Calculated properties

| compound | space group | case | method | remark | result |
|---|---|---|---|---|---|
| KNaZn2F6 | Fm-3m, #225 | - | SCAN | doubtful | hole conductivity effective mass (directional harmonic mean) 1.105 mₑ |
| diamond-cubic Ge | Fd-3m | neutral Ge interstitial, 32-atom cell | DFT (r2SCAN) | doubtful: the moment doesn't fit the electron count, so bands are partly filled on this k-mesh | theoretical occupied-unoccupied gap 0.000 eV |
| Nb2Mo3(100) surface | C2/m, #12 | 13.0 Å thick film | optB88-vdW | - | theoretical bandgap energy 0.0 eV |
| InAl3As4 | Cc, #9 | - | DFT (PBEsol) | doubtful | electron effective mass m* 0.08 mₑ |
| B20 MnSi | P213 | (001) surface, 4.5 Å film | DFT (r2SCAN) | - | DOS within ~0.2 eV of EF 0.436 states/eV per atom; spin polarization P close to the Fermi level -17.38 %; maximum site-projected spin moment 3.029 μ_B |
| NiBr2 | - | tellurium substitutional on bromine (Te_Br) in a sheet, 1 out of 24 | r2SCAN+rVV10 | - | total spin magnetic moment of the cell 23 μ_B; maximum site-projected spin moment 1.535 μ_B |
| Sb4Se3Te3 | - | sulfur substitutional on selenium (S_Se) (6-fold site) in a sheet, 1 out of 6 | DFT (LDA) | - | ionization potential (IP) 5.4 eV |
| CsLi2Cl3(110) surface | Cmcm, #63 | 14.6 Å thick film | MS2 | - | ionization potential (IP) 7.2 eV |